HISS run on diamond (carbon), substitutional Se (Se_C), μ_tot(q = -1) = 1 μB, μ_tot(q = -2) = 0 μB, q = -1 in a metastable atomic configuration (remark: such barriers missed their lab check, and real ones can be far lower) finished: classical electron trapping barrier from configuration-coordinate potential energy curves, defect charge -1 before capture = 0.05 eV, activation barrier for capture of an electron at charge -1, Marcus model = 0.02 eV
r²SCAN run on 4H-carborundum (space group P6_3mc), Si-H pair (Si_C–H_i), at a hexagonal (h) C lattice site, total spin moment 0 μB in the +1 charge state and 1 μB in the 0 charge state, a metastable rather than ground state in the +1 charge state (remark: one charge is never the lowest (negative U); one vibration describes it poorly; such barriers missed their lab check, and real ones can be far lower) finished: classical barrier for hole capture at charge state 0 (configuration-coordinate diagram) = 0.57 eV